We ran RPBE on rescaled rev-vdW-DF2 geometries on substitutional Ru at a top-layer Al site of the Al/Sc-terminated Al3Sc(111) surface (ruthenium relaxes away from the ideal site) (remark: the same calculation in rev-vdW-DF2 missed its lab check on pure metals) and found that its ΔE_sub (Ru from Ru(s), Al to Al(s)) is 0.13 eV and its energy of segregation from the corresponding site 4.9 Å deep to this site (negative if favorable) is 0.31 eV.

We ran RPBE on rescaled rev-vdW-DF2 geometries on the Ir(111) slab with a single Ge-for-Ir substitution at 4.4 Å depth (remark: the same calculation in rev-vdW-DF2 missed its lab check on pure metals) and found that its ΔE_sub (Ge from Ge(s), Ir to Ir(s)) is 0.59 eV.

When Ge on Ta's site in amorphous Ta2N (mean over sites) is calculated with r²SCAN (remark: not checked against measurements; a learned potential made the glass), the substitution energy with bulk Ge and bulk Ta as reference states is 1.72 eV.

When Ge in place of one Mo atom in the top plane of the Mo(111) surface is calculated with BEEF-vdW on rescaled rev-vdW-DF2 geometries (remark: the same calculation in rev-vdW-DF2 missed its lab check on pure metals), the ΔE_sub (Ge from Ge(s), Mo to Mo(s)) is -1.71 eV and the energy of segregation from the corresponding site 5.2 Å deep to this site (negative if favorable) is -2.16 eV.

We ran rev-vdW-DF2 on As_Ir in IrAl(110) (Al/Ir-terminated, site depth 0.3 Å) (arsenic relaxes away from the ideal site) (remark: this method missed its lab check on pure metals) and found that its ΔE for host + AsH3(g) → host with As in place of one Ir + 3/2 H2(g) + Ir(s) is 0.02 eV and its energy of segregation from the corresponding site 4.4 Å deep to this site (negative if favorable) is -2.67 eV.

We ran RPBE on rescaled rev-vdW-DF2 geometries on the Si-terminated tetragonal MoSi2(112) surface with one Si atom at 0.5 Å depth replaced by B (remark: the same calculation in rev-vdW-DF2 missed its lab check on pure metals) and found that its ΔE for host + BH3(g) → host with B in place of one Si + 3/2 H2(g) + Si(s) is -0.13 eV and its energy of segregation from the corresponding site 4.4 Å deep to this site (negative if favorable) is -1.10 eV.

When Al-terminated RuAl(100) with one Ru atom 4.3 Å below the surface replaced by I is calculated with RPBE on rescaled rev-vdW-DF2 geometries (remark: the same calculation in rev-vdW-DF2 missed its lab check on pure metals), the I_Ru defect formation energy with chemical potentials fixed by gas-phase HI minus ½ H2 for I and the elemental solid for Ru is 4.37 eV.

We ran rev-vdW-DF2 on Mo in place of one Ru atom 4.4 Å below the Ru(10-11) surface (remark: this method missed its lab check on pure metals) and found that its ΔE_sub (Mo from Mo(s), Ru to Ru(s)) is -0.28 eV.

We ran BEEF-vdW on rescaled rev-vdW-DF2 geometries on P in place of one Ir atom 0.6 Å below the Si-terminated IrSi(011) surface (axes b < a < c, P relaxes off the site) (remark: the same calculation in rev-vdW-DF2 missed its lab check on pure metals) and found that its ΔE for host + PH3(g) → host with P in place of one Ir + 3/2 H2(g) + Ir(s) is 0.83 eV.

When the Cu(110) slab with a single Ni-for-Cu substitution at 2.5 Å depth is calculated with rev-vdW-DF2 (remark: this method missed its lab check on pure metals), the E_f(Ni_Cu) referenced to solid Cu and FM bulk Ni is 0.03 eV and the energy of segregation from the corresponding site 3.7 Å deep to this site (negative if favorable) is 0.08 eV.

We ran rev-vdW-DF2 on the Rh(110) slab with a single Sn-for-Rh substitution at 5.2 Å depth (remark: this method missed its lab check on pure metals; run without spin, though it may be magnetic) and found that its Sn-for-Rh substitution energy vs. α-Sn(s) and Rh(s) is -0.51 eV.

When substitutional C on one Al site 1.1 Å below the Al-terminated Al3Ta(110) surface (carbon relaxes away from the ideal site) is calculated with r2SCAN+rVV10 on rescaled rev-vdW-DF2 geometries (remark: the same calculation in rev-vdW-DF2 missed its lab check on pure metals), the ΔE for host + CH4(g) → host with C in place of one Al + 2 H2(g) + Al(s) is 4.02 eV and the energy of segregation from the corresponding site 4.0 Å deep to this site (negative if favorable) is 0.46 eV.

When B_Rh in RhAl(110) (Al/Rh-terminated, site depth 2.3 Å) (boron relaxes away from the ideal site) is calculated with r2SCAN+rVV10 on rescaled rev-vdW-DF2 geometries (remark: the same calculation in rev-vdW-DF2 missed its lab check on pure metals), the ΔE for host + BH3(g) → host with B in place of one Rh + 3/2 H2(g) + Rh(s) is 2.61 eV and the energy of segregation from the corresponding site 4.3 Å deep to this site (negative if favorable) is -1.22 eV.

We ran RPBE on rescaled rev-vdW-DF2 geometries on the CoSi(100) slab with one In atom substituted at the Co site 0.1 Å below its Co/Si-terminated surface (indium relaxes away from the ideal site) (remark: the same calculation in rev-vdW-DF2 missed its lab check on pure metals; the clean slab may be magnetic) and found that its E_f(In_Co) vs. InH3(g) − 3/2 H2(g) and FM solid Co is -1.23 eV.

When Ru on Ti's site in amorphous Ti38B25N37 (mean over sites) is calculated with PBEsol on r2SCAN geometries (remark: not checked against measurements; a learned potential made the glass), the substitution energy with bulk Ru and bulk Ti as reference states is 2.71 eV.

We ran rev-vdW-DF2 on Sb in place of one Ti atom in the top plane of the Ti(0001) surface (remark: this method missed its lab check on pure metals; magnetic, but relaxed without spin) and found that its ΔE for host + SbH3(g) → host with Sb in place of one Ti + 3/2 H2(g) + Ti(s) is -4.34 eV.

When the Nb(110) slab with a single Hf-for-Nb substitution at 2.2 Å depth is calculated with r2SCAN+rVV10 on rescaled rev-vdW-DF2 geometries (remark: the same calculation in rev-vdW-DF2 missed its lab check on pure metals), the ΔE_sub (Hf from Hf(s), Nb to Nb(s)) is 0.25 eV and the energy of segregation from the corresponding site 4.6 Å deep to this site (negative if favorable) is 0.01 eV.

When Ir on Ta's site in amorphous Cu50Ta50 (mean over sites) is calculated with RPBE on r2SCAN geometries (remark: not checked against measurements; a learned potential made the glass; only 2 sites gave a value), the substitution energy with bulk Ir and bulk Ta as reference states is -0.97 eV.

We ran BEEF-vdW on rescaled rev-vdW-DF2 geometries on the Nb_Ti defect 4.7 Å beneath the Si-terminated (111) surface of C54-TiSi2 (indexed with a < b < c) (remark: the same calculation in rev-vdW-DF2 missed its lab check on pure metals; the clean surface is partly reconstructed; run without spin, though it may be magnetic) and found that its ΔE_sub (Nb from Nb(s), Ti to Ti(s)) is 0.04 eV.

When a single C-for-Ta substitution 3.3 Å deep in the N-terminated ε-TaN(10-11) slab (carbon relaxes away from the ideal site) is calculated with BEEF-vdW on rescaled rev-vdW-DF2 geometries (remark: the same calculation in rev-vdW-DF2 missed its lab check on pure metals), the ΔE for host + CH4(g) → host with C in place of one Ta + 2 H2(g) + Ta(s) is 6.41 eV.

We ran BEEF-vdW on rescaled rev-vdW-DF2 geometries on Pt in place of one Al atom 5.4 Å below the Al-terminated Al3Ti(110) surface (remark: the same calculation in rev-vdW-DF2 missed its lab check on pure metals) and found that its ΔE_sub (Pt from Pt(s), Al to Al(s)) is -0.70 eV.

We ran BEEF-vdW on rescaled rev-vdW-DF2 geometries on Zn-substituted θ-CuAl2(001) (Al-terminated, one Al → Zn, site depth 4.7 Å) (remark: the same calculation in rev-vdW-DF2 missed its lab check on pure metals) and found that its ΔE_sub (Zn from Zn(s), Al to Al(s)) is 0.24 eV.

We ran r2SCAN+rVV10 on rescaled rev-vdW-DF2 geometries on In in place of one Nb atom 1.2 Å below the Si-terminated NbSi2(10-12) surface (In relaxes off the site) (remark: the same calculation in rev-vdW-DF2 missed its lab check on pure metals) and found that its ΔE for host + InH3(g) → host with In in place of one Nb + 3/2 H2(g) + Nb(s) is -0.42 eV and its energy of segregation from the corresponding site 4.1 Å deep to this site (negative if favorable) is -2.79 eV.

We ran r2SCAN+rVV10 on rescaled rev-vdW-DF2 geometries on N replacing one Si atom in the outermost atomic layer of the Si-terminated (112) surface of tetragonal WSi2 (nitrogen relaxes away from the ideal site) (remark: the same calculation in rev-vdW-DF2 missed its lab check on pure metals) and found that its ΔE for host + NH3(g) → host with N in place of one Si + 3/2 H2(g) + Si(s) is 1.42 eV and its energy of segregation from the corresponding site 4.4 Å deep to this site (negative if favorable) is -2.88 eV.

When Ag in place of one Al atom in the top plane of the Al/Ni-terminated NiAl(110) surface is calculated with r2SCAN+rVV10 on rescaled rev-vdW-DF2 geometries (remark: the same calculation in rev-vdW-DF2 missed its lab check on pure metals), the ΔE_sub (Ag from Ag(s), Al to Al(s)) is 1.50 eV and the energy of segregation from the corresponding site 4.2 Å deep to this site (negative if favorable) is -0.41 eV.

When Au on Zr's site in amorphous Ni50Zr50 (mean over sites) is calculated with r²SCAN (remark: not checked against measurements; a learned potential made the glass; only 2 sites gave a value), the substitution energy with bulk Au and bulk Zr as reference states is -0.44 eV.

We ran rev-vdW-DF2 on Sc-terminated ScSi(010) with one Si atom 5.4 Å below the surface replaced by Al (axes c < a < b) (remark: this method missed its lab check on pure metals; run without spin, though it may be magnetic) and found that its ΔE_sub (Al from Al(s), Si to Si(s)) is 0.91 eV.

When W substituting for one Al atom at a depth of 5.5 Å in Al-terminated γ-TiAl(110) (indices in the basis of the four-atom cell's lattice vectors) is calculated with rev-vdW-DF2 (remark: this method missed its lab check on pure metals), the ΔE_sub (W from W(s), Al to Al(s)) is 0.91 eV.

When the CsCl-type RuSi(110) slab with one O-for-Ru substitution 4.2 Å below its Ru/Si-terminated surface (oxygen relaxes away from the ideal site) is calculated with RPBE on rescaled rev-vdW-DF2 geometries (remark: the same calculation in rev-vdW-DF2 missed its lab check on pure metals), the O_Ru defect formation energy with chemical potentials from gas-phase H2O minus H2 for O and the elemental solid for Ru is 4.04 eV.

We ran RPBE on rescaled rev-vdW-DF2 geometries on substitutional S at the Si site 4.2 Å below the Si-terminated (011) surface of MnP-type RhSi (unit cell with b < a < c) (remark: the same calculation in rev-vdW-DF2 missed its lab check on pure metals; run without spin, though it may be magnetic) and found that its S_Si defect formation energy with chemical potentials from gas-phase H2S minus H2 for S and the elemental solid for Si is 1.69 eV.

When I in place of one Ni atom in the top plane of the ferromagnetic Ni(111) surface (iodine relaxes away from the ideal site) is calculated with RPBE on rescaled rev-vdW-DF2 geometries (remark: the same calculation in rev-vdW-DF2 missed its lab check on pure metals), the ΔE_sub for μ(I) = E(HI gas) − ½ E(H2 gas) and μ(Ni) = E(FM solid Ni) is -0.64 eV and the energy of segregation from the corresponding site 4.0 Å deep to this site (negative if favorable) is -3.43 eV.

We ran RPBE on rescaled rev-vdW-DF2 geometries on O in place of one Ni atom 0.7 Å below the Ni-terminated δ-Ni2Si(100) surface (axes b < a < c, O relaxes off the site) (remark: the same calculation in rev-vdW-DF2 missed its lab check on pure metals; the clean slab may be magnetic) and found that its substitution energy E_sub with μ_O = E(H2O) − E(H2) in the gas phase and μ_Ni from FM bulk Ni is 0.93 eV.